First-principles data

With HSE06 ΔSCF on r2SCAN+rVV10 geometries, we obtain for a surface Hf atom (bonded to 4 O and 2 F, and to Cl of the adsorbate; 1.0 Å below the adsorbate-free surface's top heavy atom) beside intact adsorbed ZrCl4 on monoclinic HfO2 with a fluorinated (001) face carrying bridging fluorine at an areal density of 7.6 nm⁻² (areal coverage of 0.95 per square nanometer) (remark: its lab check passed, but had no case like this; one of several forms of this termination; the surface is metastable, as it has a lower form; less sure for a transition metal in a compound) a core-level Hf 4f7/2 binding-energy shift (relative to the substrate's own line) of 0.06 eV.